Simulation summary

CsK2LaV2O8 (space group P21/m, #11) | r2SCAN | effective mass of electrons along the crystallographic b axis: 12 m_0 | electron effective mass perpendicular to the ab plane: 14 m_0
CsNp2Cl6 (space group C2/m, #12) | r2SCAN+rVV10 | electron m* (∥ a): 8.8 m_0